Simulation summary

When the recoil ejection of SiCl2 from the surface of rearranged form of amorphous Si3N4 with NH2 and NH, then modified (added HCl: 6.9 per nm²) (kick along the outward normal to the group SiCl2 as a whole, which has 2 Si-N bonds to the surface and whose Si lies 4.09 Å below the highest atom, 1.16 nm² cell at 0 K, one trajectory after a recoil of 28.07 eV, the departing fragment being the kicked atoms with any ligands that hung on them, less any that have broken away) is calculated with r2SCAN molecular dynamics (remark: a learned potential made the glass), the m<sub>sph</sub> of the departing fragment at t = 7.3 fs is 0.00 μ_B, the m<sub>sph</sub> of the departing fragment at t = 14.65 fs is 0.00 μ_B, the m<sub>sph</sub> of the departing fragment at t = 22.08 fs is 0.00 μ_B, the m<sub>sph</sub> of the departing fragment at t = 31.04 fs is 0.32 μ_B, the m<sub>sph</sub> of the departing fragment at t = 40.45 fs is 0.54 μ_B and the m<sub>sph</sub> of the departing fragment at t = 50.54 fs is 0.62 μ_B.

When the recoil ejection of Si(OH) from the surface of amorphous SiO<sub>2</sub> with 1.4 free OH groups per nm² (Si(OH) launched outward along the surface normal with 20.29 eV, all its atoms at one velocity, 3 Si-O surface bonds, Si 1.05 Å below the highest atom, 1.45 nm² cell at 0 K, single run, the outgoing fragment being the kicked atoms with any ligands still hanging on, minus any that broke away) is calculated with r2SCAN molecular dynamics (remark: a learned potential made the glass), the m<sub>sph</sub> of the departing fragment at t = 5.77 fs is 0.00 μ_B, the m<sub>sph</sub> of the departing fragment at t = 11.57 fs is 0.00 μ_B, the m<sub>sph</sub> of the departing fragment at t = 18.46 fs is 0.00 μ_B, the m<sub>sph</sub> of the departing fragment at t = 27.92 fs is 0.00 μ_B, the m<sub>sph</sub> of the departing fragment at t = 39.55 fs is 0.00 μ_B and the m<sub>sph</sub> of the departing fragment at t = 57.46 fs is 0.00 μ_B.

We ran r2SCAN molecular dynamics on the recoil ejection of HfF from the surface of rearranged form of amorphous HfO2 with F, then modified (O replaced by 2 F: 1.7 per nm²) (single trajectory, 18.64 eV kick to the whole HfF group along the outward normal (5 Hf-O and 2 Hf-F surface bonds, Hf 3.35 Å below the topmost atom), 1.19 nm² cell at 0 K, fragment taken as the kicked atoms with the ligands they carried, less any lost on the way) (remark: may be off, as the trajectory didn't conserve energy well; a learned potential made the glass) and found that its m<sub>sph</sub> of the departing fragment at t = 13.77 fs is 0.00 μ_B, its m<sub>sph</sub> of the departing fragment at t = 25.37 fs is 0.00 μ_B, its m<sub>sph</sub> of the departing fragment at t = 39.99 fs is 0.00 μ_B, its m<sub>sph</sub> of the departing fragment at t = 57.12 fs is 0.00 μ_B, its m<sub>sph</sub> of the departing fragment at t = 76.79 fs is 0.00 μ_B and its m<sub>sph</sub> of the departing fragment at t = 96.63 fs is 0.00 μ_B.

We ran r2SCAN molecular dynamics on the recoil ejection of Ti(OH) from the surface of hydroxylated anatase TiO2(001), with 4.7 terminal OH per nm² (Ti(OH) launched outward along the surface normal with 16.73 eV, all its atoms at one velocity, 4 Ti-O surface bonds, Ti 2.25 Å below the highest atom, 1.28 nm² cell at 0 K, single run, the outgoing fragment being the kicked atoms with any ligands still hanging on, minus any that broke away) and found that its m<sub>sph</sub> of the departing fragment at t = 89.22 fs is 0.00 μ_B, its m<sub>sph</sub> of the departing fragment at t = 107.56 fs is 0.00 μ_B and its m<sub>sph</sub> of the departing fragment at t = 124.94 fs is 0.56 μ_B.

We ran r2SCAN molecular dynamics on the recoil ejection of MoN from the surface of initially clean Mo(110) surface with N at a coverage of 1.2 × 10¹⁴ cm⁻² (outward-normal kick to the whole MoN group incl. shared ligands, 10 Mo-Mo and 3 N-Mo bonds to the surface, Mo 1.10 Å below the highest atom, 0.84 nm² cell, 0 K, single trajectory at 9.319 eV recoil, departing fragment = kicked atoms plus ligands still attached, minus any that broke away) and found that its m<sub>sph</sub> of the departing fragment at t = 147.86 fs is 4.22 μ_B, its m<sub>sph</sub> of the departing fragment at t = 201.01 fs is 4.46 μ_B and its m<sub>sph</sub> of the departing fragment at t = 228.41 fs is 4.55 μ_B.